{"compound": "α-Al2O3", "space_group": "R-3c", "system": "complex of a vacant oxygen site and hydrogen at an interstitial site, charge +1, C2 symmetry, local vibrational mode: the highest of 3", "method": "HSE06 at r2SCAN's lattice", "remark": "the H fills the vacancy", "wave number within the harmonic approximation [cm-1]": 1264}
{"compound": "initially pristine wurtzite ZnO(10-10) with HBr adsorbed at 4.5 nm⁻²", "system": "cell area 1.34 nm²", "method": "r2SCAN+rVV10", "remark": "from a provisional projection", "initial-state average ICOHP of the back bonds to O left unbroken, for surface Zn that gains 1 added Br neighbors [eV]": -2.41, "mean ICOHP per intact Zn–O back bond in the modified surface, surface Zn carrying 1 added Br [eV]": -1.87}
{"compound": "amorphous InGaZnO4 with 6.9 OH per nm²", "system": "surface Ga atom (bonded to 3 O, and to N of the adsorbate; 1.2 Å below the adsorbate-free surface's top heavy atom) beside the adsorbed product of the step O-Zr(NEtMe)3* + H2O → O-Zr(NEtMe)2(OH)* + HNEtMe (earlier: Zr(NEtMe)4 binds at O-H and loses NEtMe as HNEtMe), coverage 0.86 per nm²", "method": "r2SCAN ΔSCF on r2SCAN+rVV10 geometries", "remark": "its lab check passed, but had no case like this; one small patch, and a learned potential made the glass; the surface is metastable, as it has a lower form; its calibration, in a metal, may not carry over; the product may have lower forms", "Ga 2p3/2 core ionization energy (relative to the vacuum level of the surface with no adsorbate, calibrated using one experimental peak) [eV]": 1122.06}
{"compound": "C on O's site near the interface of amorphous SiO2 on amorphous InGaZnO4 (model 2)", "system": "within non-crystalline InGaZnO4, 4.0 Å from interface no. 1", "method": "TASK", "remark": "one site in one model; shallow levels aren't counted; includes a wider rearrangement of the stack", "thermodynamically stable charge state with EF at the valence band maximum of amorphous InGaZnO4 [e]": 4, "most stable charge state when EF lies at the CBM of a-InGaZnO4 [e]": -2}
{"compound": "W", "space_group": "Im-3m", "system": "substitutional beryllium", "method": "LAK + defect scattering theory", "remark": "spin-orbit coupling would change it", "Δρ0/c in the dilute limit [μΩ cm per at.%]": 14.6}
{"compound": "Cu", "space_group": "Fm-3m", "system": "self-supporting film (orientation (111), thickness 0.21 nm), 1 ML, T = 300 K, I ∥ [10-1]", "method": "DFT (r2SCAN)", "remark": "not checked against measurements", "G_ball/W (ΔEF = -0.2 eV) [G₀/nm]": 3.50, "G_ball/W (ΔEF = -0.1 eV) [G₀/nm]": 3.54, "G_ball/W (ΔEF = +0.1 eV) [G₀/nm]": 3.62, "G_ball/W (ΔEF = +0.2 eV) [G₀/nm]": 3.65}
{"compound": "nickel silicide NiSi2", "space_group": "Fm-3m", "system": "phosphorus at an interstitial site", "method": "PBEsol + defect scattering theory", "remark": "not checked against measurements; the real crystal may never be dilute in its defects", "Δρ0/c in the dilute limit [μΩ cm per at.%]": 18.3}
{"compound": "Ge dangling bond with three Ge back-bonds in the near-interface region of Ge(001) covered by GeO2", "system": "1.5 Å into the Ge from interface 2, total charge +1, reaction: Ge-H → bare Ge + H in a nearby bond", "method": "DFT (r2SCAN)", "remark": "one path at one site in one model; a carrier stays in the bands, so the reacting atoms have another charge; only H's modes are counted; not checked against measurements", "ΔZPE of the forward barrier for H [eV]": -0.058, "zero-point energy contribution to the forward reaction barrier for deuterium [eV]": -0.041, "ZPE(transition state) − ZPE(final state) for hydrogen [eV]": -0.038, "ZPE correction to the reverse activation energy (D) [eV]": -0.027, "zero-point energy contribution to ΔE of reaction, with hydrogen [eV]": -0.020, "ZPE correction to ΔE_rxn with D in place of H [eV]": -0.014}
{"compound": "decomposition of adsorbed Ta(NH3)F3 to adsorbed Ta(NH3)F2 and adsorbed F on the nitrogen-terminated (10-11) face of ε-TaN", "method": "r2SCAN+rVV10//rev-vdW-DF2", "remark": "this method puts whole depositions too far uphill", "reaction energy at infinite separation of the adsorbed species [eV]": -0.69}
{"compound": "clean Mo(110)", "system": "reaction MoOCl4 → MoCl4* + O* at a full inhibitor layer of aniline (bound by aniline → C6H6N* + ½ H2; 2.6 per nm²), 1.54 nm² supercell, gas pressure 10 Pa", "method": "transition-state theory on rev-vdW-DF2//r2SCAN+rVV10", "remark": "not checked against measurements; each molecule is taken to wait as the bound ion; from a constrained structure, not a true saddle; with estimated vibrations", "log10 of the rate constant of the reverse reaction in s⁻¹ at 400 °C": 3.4}
{"compound": "model ruthenium native oxide, disordered RuO2 on Ru(0001), OH density 3.8 per nm²", "system": "reaction OH* + Hacac → acac* + H2O (Hacac = acetylacetone (enol)), supercell area of 1.57 nm²", "method": "optB88-vdW//r2SCAN+rVV10", "remark": "r2SCAN+rVV10 missed its lab check on barriers; an unconfirmed saddle; its electronic state is in doubt; one patch of a glass that a learned potential made", "ΔE‡ (from the adsorbed state) [eV]": 0.73, "ΔETS (vs. separated reactants) [eV]": -0.48}
{"compound": "polar Pca2_1 Hf0.5Zr0.5O2(001) slab between the (110) faces of two molybdenum electrodes shorted together", "system": "8 cation planes thick, ordered alloy, bcc Mo strained to fit the film, abrupt single-domain model, polarization counted from cubic fluorite, with Nb in place of all the outermost cations and 1/2 O added for each outermost cation at its top interface, at the top electrode", "method": "RPBE on r2SCAN+rVV10 geometries", "remark": "the same calculation in r2SCAN+rVV10 missed its lab check; includes any change in the interface's bonding", "ΔΦB for electrons (P away from electrode − P toward electrode) [eV]": 0.41}
{"compound": "inward diffusion of O at the Pd(111) surface", "system": "1.7 O atoms/nm², from its most stable site on the surface to that up to 2.15 Å deep", "method": "rev-vdW-DF2 + harmonic transition-state theory", "log₁₀(k/s⁻¹) at 200 °C": -11.3, "log₁₀(k/s⁻¹) at 300 °C": -7.1, "log₁₀(k/s⁻¹) at 400 °C": -4.1}
{"compound": "anatase TiO2", "space_group": "I4_1/amd", "system": "copper dopant on a titanium site, lowest-energy configuration for each charge state", "method": "DFT (r2SCAN)", "remark": "not checked against measurements", "(-/2-) CTL above the VBM [eV]": 1.43, "pressure coefficient of ε(-1/-2) − EV [meV/GPa]": 20, "pressure dependence of the (-1/-2) level depth below EC, d(EC − ET)/dP [meV/GPa]": -24}
{"compound": "AlN(10-10) surface terminated by one NH2 per top-layer Al and one H per top-layer N", "system": "reaction N-H* + AlMe3 → N-AlMe2* + CH4 (first ligand exchange), surface supercell of 0.93 nm²", "method": "r2SCAN+rVV10", "remark": "other bonds change too", "new Al-N bond length in the product [Å]": 1.79}
{"compound": "the gas-phase dissociation Si(vinyl)F3⁺ → Si(vinyl)F2 + F⁺", "method": "ωB97M-V//ωB97X-D3(BJ)", "remark": "not checked against measurements", "energy of dissociation at 0 K [eV]": 13.91}
{"compound": "Cl_O in an amorphous-SiO2 stack between W(110) electrodes carrying 1.8×10¹⁴ additional O per cm²", "system": "interface 1, 2.2 Å from the electrode's outermost plane, site bonded to 1 Si and 2 W, 8.8×10¹³ /cm²", "method": "DFT (PBEsol)", "remark": "one site in one model; the defect moves or rebonds away from this site; not checked against measurements", "formation energy with EF at the electrode Fermi level, relative to Cl2 and O2 molecules [eV]": 1.28}
{"compound": "conversion of the ring species cyclo[C(CH2)CHCHCHCH]* to cyclo[C(CH)CHCHCHCH]* with release of H* onto Rh(111)", "method": "harmonic transition-state theory on optB88-vdW//rev-vdW-DF2", "remark": "the same calculation in rev-vdW-DF2 missed its lab check on barriers", "base-10 logarithm of the forward reaction rate constant in s⁻¹ at 200 °C": 2.9, "base-10 logarithm of the forward reaction rate constant in s⁻¹ at 300 °C": 4.7, "base-10 logarithm of the forward reaction rate constant in s⁻¹ at 400 °C": 5.9, "log10(k_rev/s⁻¹) at 300 °C, per site at unit coverages": 8.8, "reactive sticking coefficient at 300 °C (log10)": 0.0}
{"compound": "H2S adsorbed on α-cristobalite SiO2(101) with 4.9 OCH3 per nm²", "system": "molecular adsorption, coverage 0.61 nm⁻²", "method": "rev-vdW-DF2//r2SCAN+rVV10", "remark": "not checked against measurements; distant slab atoms move, so it may depend on the cell's size", "adsorption energy, negative when adsorption is favourable [eV]": -0.25}
{"compound": "P21/c ZrO2 with 9.38% of the cations replaced by Sr, charge-balanced by O vacancies at 4.69% site concentration", "system": "fully relaxed, single Zr29Sr3O61 SQS", "method": "r2SCAN+rVV10", "εr^S (static, mean)": 19.8, "lowest principal static κ at fixed strain": 17.1, "intermediate principal static κ at fixed strain": 20.4, "ε_max^S (static, largest principal value)": 21.8}
{"compound": "amorphous In-Ga-Zn oxide (In:Ga:Zn = 10:1:1)", "system": "O atom (of a hydroxyl; neighbours Zn at 2.08 Å (which has 4 O), In at 2.18 Å (5 O), In at 2.35 Å (6 O); H at 0.985 Å; 0.99 Å from the defect) at interstitial H (charge +1; as a hydroxyl; nearest metals In at 2.5 Å, In at 2.7 Å, Zn at 2.7 Å, In at 2.9 Å and In at 3.1 Å)", "method": "LAK ΔSCF on r2SCAN geometries", "remark": "a learned potential made the glass; without the cell's charged background, about 0.2 eV higher per unit of positive charge", "O 1s core-level binding energy shift relative to the O average in the defect-free film [eV]": 2.03}
{"compound": "pre-reaction complex for the gas-phase abstraction reaction TiF4 + CH3 → TiF3 + CH3F", "system": "doublet state", "method": "ωB97X-D3(BJ)", "length of the Ti–F bond that is cleaved in the reaction [Å]": 1.75, "Ti-F Mayer bond order (bond broken by the reaction)": 0.97, "C-F bond distance (bond that forms during the reaction) [Å]": 2.96, "Mayer bond order of the C–F bond formed in the reaction": 0.00}
{"compound": "HF + Ti(OH)3(NHTi(OH)3) → Ti(OH)3(NH2) + TiF(OH)3 (in water)", "system": "solutes in molecular (undissociated) form, 1 M in pure water, implicit solvation only", "method": "LC-ωPBE-D3(BJ)/SMD//B3LYP-D4", "remark": "checked against only a few measurements; the continuum hydrates HF too weakly", "Gibbs free energy change for the reaction at 25 °C [kJ mol⁻¹]": -125.2}
{"compound": "O₂Si≡Si• centre near the SiO2/Si(001) interface, model 2", "system": "0.9 Å into the amorphous SiO2 from interface 1, total charge 0, reaction: Si-H + HF → Si-F + H2", "method": "HISS", "remark": "one path at one site in one model; the reactants have a lower arrangement; not checked against measurements", "initial state (IS) energy with the noninteracting neutral passivated defect and HF gas molecule as the reference [eV]": 0.10}
{"compound": "zinc-blende SiGe", "system": "iron dopant on a silicon site, ordered alloy, total magnetic moment 5 μB for q = -1 and 4 μB for q = -2", "method": "HISS", "remark": "such barriers missed their lab check, and real ones can be far lower", "classical thermal barrier for electron capture from the 1D configuration-coordinate model, starting charge state -1 [eV]": 1.63, "non-radiative electron-capture barrier by Marcus theory, starting from charge state -1 [eV]": 1.50}
{"compound": "an extra In atom in amorphous Si4O5N2", "system": "mean over cells' lowest sites", "method": "DD-PBE0 on r2SCAN geometries", "remark": "not checked against measurements; a learned potential made the glass", "(3+/2+) CTL above the VBM [eV]": 1.25, "(2+/+) CTL above the VBM [eV]": 1.76}
{"compound": "interstitial H near the interface of amorphous Al2O3 on amorphous In3GaZn2O8", "system": "5.3 Å into the amorphous In3GaZn2O8 from interface 1, bonded to 1 O at charge +1, bonded to 1 In + 1 Zn at charge -1", "method": "DFT (r2SCAN)", "remark": "one site in one model; one charge is only metastable; the same calculation in HSE06 missed its lab check", "thermodynamic transition level ε(+1/-1) relative to the valence band maximum of amorphous In3GaZn2O8 [eV]": 2.54}
{"compound": "wurtzite-structure ZnO with 16.7% of its cation sites occupied by Cd", "system": "stress-free, single Zn40Cd8O48 special quasirandom structure, collective polarization reversal through the hexagonal-BN-like intermediate", "method": "DFT (r2SCAN)", "remark": "not checked against measurements", "energy barrier for polarization reversal [meV per formula unit]": 113.1, "total energy change on polarization reversal with the dopant configuration frozen [meV per formula unit]": 0.4, "Psp (half the switching charge along c) [μC/cm2]": 80.8}
{"compound": "gaseous Y(EtCp)2⁻", "system": "singlet, anion of: bis(ethylcyclopentadienyl)yttrium", "method": "r2SCAN-D4//ωB97X-D3(BJ)", "singlet–triplet electronic energy gap (ET − ES) [eV]": 0.03}
{"compound": "Ni(PF3)3 adsorbed on the Al(CH3)-precovered (4.9 nm⁻²), Al/Ni-terminated NiAl(110) surface", "system": "A = 1.64 nm²", "method": "rev-vdW-DF2", "Bader charge on the adsorbate (net) [e]": -0.72, "adsorption-induced work function change [eV]": 0.37, "largest harmonic frequency of the adsorbed species [cm-1]": 825}
{"compound": "Ru_i in amorphous HfSiO4", "system": "Fermi energy at midgap", "method": "DFT (r2SCAN)", "remark": "not checked against measurements; a learned potential made the glass", "minimum-energy charge state q [e]": 2}
{"compound": "reaction [Cu(H2O)6]²⁺ + C7H4O3²⁻ ⇌ [Cu(C7H4O3)(H2O)4] + 2 H2O in aqueous solution", "system": "ligand, in any protonation state: salicylate", "method": "ωB97M-V/C-PCM//B3LYP-D4 with no outer waters", "remark": "the same calculation in ωB97M-V/SMD missed its lab check", "log10 of the stability constant at 25 °C": 33.8}